Computed values

We ran GGA-PBE on NaMnAs (space group #129) (on the lattice of NaMnP) and found that its average nearest-neighbor distance ⟨dNN⟩ is 2.553 Å and its mean distance between the arsenic site and the 4 closest atoms is 2.400 Å.